First-principles data

Q: What does HSE06 hybrid DFT give for the Sr_{Hf}–F_{O} complex in ordered Hf0.5Zr0.5O2 (space group Pc, #7) (an ordered alloy) (remark: the host may rearrange around F_O–Sr_Hf(+2); shallow levels aren't counted)?
A: The highest stable charge state is 2 e.

Task: estimate the r2SCAN meta-GGA result for LaBi3Mn4O12 (space group Pm, #6).
Answer: total spin mag. moment incl. SO coupling 15.97 μB per formula unit

Q: What does r2SCAN meta-GGA give for the (1 1 0) surface of SrSnGeO5 (space group C2/c, #15) (top layer O, then Sr)?
A: The displacement of surface oxygen atoms away from the middle of the slab is -0.46 Å.

Task: estimate the r2SCAN meta-GGA result for the (10-1) surface of Mg5CdO6 (space group C2/m) (ending in O over Mg5CdO4).
Answer: surface energy σ 0.96 J/m^2